Simulation summary

We ran DFT (PBEsol) on Sc$_{6}$MoO$_{12}$ [#148] and found that its directionally averaged hole effective mass (harmonic mean) is 1.092 m_e. We ran TASK on Na$_{2}$MgGeS$_{4}$ [#121] and found that its directionally averaged hole effective mass (harmonic mean) is 1.048 m_e. We ran DFT (PBEsol) on SiSe$_{2}$ (silicon(IV) selenide) [#20] and found that its directionally averaged hole effective mass (harmonic mean) is 1.921 m_e. When Fr$_{2}$NiH$_{4}$ [#139] (with the lattice vectors of Fr$_{2}$PtH$_{4}$) is calculated with HSE06 hybrid DFT (remark: doubtful), the directionally averaged hole effective mass (harmonic mean) is 8.778 m_e. We ran rev-vdW-DF2 on ordered Mo$_{0.25}$W$_{0.75}$S$_{2}$ [#44] (-1.5% [100] uniaxial strain) and found that its directionally averaged hole effective mass (harmonic mean) is 0.744 m_e, its ΔE vs. the undeformed cell is 3.083 meV per atom and its stress along the uniaxial loading direction (positive for tension) is -3.593 GPa. When Al$_{6}$NAs$_{5}$ [#146] is calculated with DFT (PBEsol), the directionally averaged hole effective mass (harmonic mean) is 0.393 m_e, the G$_{H}$ is 42.41 GPa, the VRH Young's modulus is 108.5 GPa, the elastic stiffness coefficient c$_{11}$ is 145.0 GPa and the elastic stiffness coefficient c$_{12}$ is 58.18 GPa. When AgCdAlTe$_{3}$ [#8] (biaxial ε$_{∥}$ = +1.6%, (001) plane) is calculated with DFT (PBEsol) (remark: doubtful), the directionally averaged hole effective mass (harmonic mean) is 0.161 m_e. When NaFeAlH$_{6}$ [#149] (biaxial ε$_{∥}$ = -0.75%, (0001) plane) is calculated with DFT (PBEsol) (remark: doubtful), the directionally averaged hole effective mass (harmonic mean) is 7.625 m_e. We ran r2SCAN meta-GGA on beta-cristobalite silicon(IV) oxide [#122] (+2.4% (100) biaxial strain, out-of-plane dimension fixed) (remark: doubtful: two programs disagree under PBEsol) and found that its directionally averaged hole effective mass (harmonic mean) is 2.774 m_e. When C16H4Cl4N4 [P-1] is calculated with r²SCAN+D3(BJ)-ATM (remark: doubtful), the directionally averaged hole effective mass (harmonic mean) is 1.308 m_e. When ordered SrAl$_{1.5}$Ga$_{0.5}$Se$_{4}$ [#6] (with the lattice vectors of Ba$_{2}$Al$_{3}$GaSe$_{8}$) is calculated with N12, the directionally averaged hole effective mass (harmonic mean) is 0.756 m_e. When La$_{2}$AgAuO$_{4}$ [#2] (+2% [010] uniaxial strain) is calculated with PBEsol+D3(BJ), the directionally averaged hole effective mass (harmonic mean) is 0.862 m_e. When C$_{5}$H$_{3}$At$_{2}$N [#42] is calculated with optB88-vdW, the directionally averaged hole effective mass (harmonic mean) is 0.948 m_e. We ran DFT (PBEsol) on Si2C3 [C2/m] and found that its directionally averaged hole effective mass (harmonic mean) is 0.412 m_e and its 50th-percentile optical transition energy is 5.501 eV. When Na3Sr3Sb2Bi [P-62m] is calculated with DFT (PBEsol), the directionally averaged hole effective mass (harmonic mean) is 0.219 m_e. When C$_{10}$H$_{14}$O$_{4}$Pt [#2] (at 3 gigapascals) is calculated with DFT-LDA, the directionally averaged hole effective mass (harmonic mean) is 1.459 m_e. When ordered K$_{0.5}$Na$_{0.5}$SrCl$_{3}$ [#146] (-2.4% (10-10) biaxial strain, out-of-plane dimension fixed) is calculated with DFT (PBEsol), the directionally averaged hole effective mass (harmonic mean) is 1.422 m_e, the ΔE vs. the undeformed cell is 6.217 meV per atom and the mean in-plane normal stress in the tension-positive convention is -1.251 GPa. In experiments on unstrained CdSe (P63mc), the hole mass is 0.6 m_e. We ran AM05 on sphalerite-type cadmium(II) selenide (+2.4% (110) biaxial strain, out-of-plane dimension fixed) and found that its directionally averaged hole effective mass (harmonic mean) is 0.139 m_e, its ΔE vs. the undeformed cell is 10.64 meV per atom and its mean in-plane normal stress in the tension-positive convention is 2.419 GPa. We ran HSE06 hybrid DFT on Cs$_{3}$K$_{2}$AgSb$_{2}$ [#166] (biaxial ε$_{∥}$ = -2.4%, (10-10) plane) (remark: doubtful) and found that its directionally averaged hole effective mass (harmonic mean) is 1.169 m_e. When Mg$_{3}$S$_{2}$Te [#71] is calculated with r2SCAN meta-GGA, the directionally averaged hole effective mass (harmonic mean) is 0.429 m_e. We ran mBEEF on BaAg$_{2}$SiS$_{3}$Se [#36] and found that its directionally averaged hole effective mass (harmonic mean) is 0.535 m_e. We ran mBEEF on Cs2GeSe4SnSr [No. 8] (remark: doubtful) and found that its directionally averaged hole effective mass (harmonic mean) is 0.597 m_e. When Ga$_{2}$Se$_{2}$Te [#109] (biaxial ε$_{∥}$ = +0.75%, (001) plane) is calculated with r2SCAN meta-GGA (remark: doubtful), the directionally averaged hole effective mass (harmonic mean) is 0.502 m_e. When Ba2CdBi2 [Cmc21] is calculated with mTASK, the directionally averaged hole effective mass (harmonic mean) is 0.251 m_e. When rhombohedral elemental sulfur (biaxial ε$_{∥}$ = +1.5%, (0001) plane) is calculated with r²SCAN+D3(BJ), the directionally averaged hole effective mass (harmonic mean) is 2.373 m_e, the ΔE vs. the undeformed cell is 0.928 meV per atom and the mean in-plane normal stress in the tension-positive convention is 0.504 GPa. When powellite (calcium molybdenum oxide) (+1.6% (100) biaxial strain, out-of-plane dimension fixed) is calculated with r2SCAN meta-GGA, the directionally averaged hole effective mass (harmonic mean) is 2.232 m_e, the ΔE vs. the undeformed cell is 3.206 meV per atom and the mean in-plane normal stress in the tension-positive convention is 2.842 GPa. We ran DFT (PBEsol) on LaTiNO2 [I212121] (+2% biaxial strain in the (001) plane) (remark: doubtful) and found that its directionally averaged hole effective mass (harmonic mean) is 0.993 m_e. We ran PBEsol+D3 on Zn2CsI5 [C2, no. 5] (remark: doubtful) and found that its directionally averaged hole effective mass (harmonic mean) is 1.098 m_e. When ordered Ta$_{1.5}$Nb$_{0.5}$O$_{5}$ [#8] (biaxial ε$_{∥}$ = +0.8%, (001) plane) is calculated with r2SCAN meta-GGA (remark: doubtful), the directionally averaged hole effective mass (harmonic mean) is 2.163 m_e. When ordered Mg$_{0.4}$Zn$_{0.6}$S$_{0.4}$Te$_{0.6}$ [#160] (-1% [1-100] uniaxial strain) is calculated with r2SCAN meta-GGA, the directionally averaged hole effective mass (harmonic mean) is 0.330 m_e, the ΔE vs. the undeformed cell is 0.547 meV per atom and the stress along the uniaxial loading direction (positive for tension) is -0.625 GPa. When Pb$_{2}$CdCl$_{6}$ [#162] is calculated with DFT-LDA, the directionally averaged hole effective mass (harmonic mean) is 0.787 m_e. We ran mTASK on Mg$_{2}$TeO$_{5}$ [#15] (remark: doubtful) and found that its directionally averaged hole effective mass (harmonic mean) is 3.200 m_e.